DFT results

HISS run on complex of one oxygen vacancy and 2 fluorine atoms near the interface of SiO2 on the polar surfaces of Al0.25Ga0.75N, 1.0 Å on the a-SiO2 side of interface 1, Al0.25Ga0.75N(0001) metal face (remark: one site in one model; one charge is only metastable; the same calculation in HSE06 missed its lab check) finished: ε(+1/0) − E_VBM, Al0.25Ga0.75N = -0.33 eV
r2SCAN meta-GGA run on interstitial H near the Al2O3/Al0.25Ga0.75N(0001) interface, 5.0 Å into the Al0.25Ga0.75N from interface 2, the N face, (000-1), of Al0.25Ga0.75N against Al2O3, bonded to 1 N at charge +1, bonded to 1 Al + 2 Ga at charge -1 (remark: one site in one model; one charge is only metastable; the same calculation in HSE06 missed its lab check) finished: ε(+1/0) − E_VBM, Al0.25Ga0.75N = 3.21 eV
TASK run on Al vacancy in the near-interface region of Si3N4 on polar-face Al0.25Ga0.75N, interface 2: N-polar Al0.25Ga0.75N(000-1) against Si3N4, site 1.4 Å into Al0.25Ga0.75N with 4 N neighbours (remark: one site in one model; a metastable level in HSE06; includes a wider rearrangement of the stack; a broken-symmetry spin state; the same calculation in HSE06 missed its lab check) finished: ε(+1/0) − E_VBM, Al0.25Ga0.75N = 1.30 eV, ε(0/-1) − E_VBM, Al0.25Ga0.75N = 1.41 eV